First-principles data

When a surface Al atom (bonded to 4 N, and to Mg of the adsorbate; 0.9 Å below the adsorbate-free surface's top heavy atom) beside intact adsorbed MgCp2 on bare AlN(10-10) (coverage 1.08 per nm²) is calculated with r2SCAN ΔSCF on r2SCAN+rVV10 geometries (remark: its lab check passed, but had no case like this; partly dissociated, with a bond stretched by over 18%; its calibration, in a metal, may not carry over), the core-level Al 2p3/2 binding energy (from the vacuum level of the adsorbate-free surface, calibrated to one measured line) is 77.44 eV.
We ran PBEsol ΔSCF on r2SCAN+rVV10 geometries on a C atom (in a molecule with no bond to the surface; bonded to 2 H and 2 C; one of 2 alike) of intact adsorbed trimethyl(pyrrolidino)silane on SiO2(101) (α-cristobalite, single SiOH: 4.9 nm⁻²) (coverage 0.61 × 10¹⁴ cm⁻²) (remark: not checked against measurements) and found that its core-level C 1s binding-energy shift (relative to C bonded to 2 H and 2 C in gaseous SiMe3(NC4H8)) is -0.08 eV.